Calculated properties

formula; space group; method; density [g/cm³]; mean distance to the nearest neighbour [Å]; lattice constant a [Å]; lattice constant b [Å]; lattice constant c [Å]; β of the conventional cell [°]
Ga1 Mg1 S3 Se1 V1; Cm, #8; r²SCAN; 3.243; 2.318; 10.88; 7.760; 7.762; 90.66
C1 Ge2 Si3 Sn2; Pm, #6; r²SCAN; 4.690; 2.218; 6.765; 3.923; 6.825; 110.5
ordered Cd0.25Zn0.25Hg0.5Se0.75Te0.25; Cm, #8; GGA-PBEsol; 6.894; 2.553; 8.665; 8.597; 6.102; 90.44
Pb2 Se9 Sn3 Sr1; C2, #5; GGA-PBEsol; 5.663; 2.787; 12.32; 10.10; 7.798; 108.5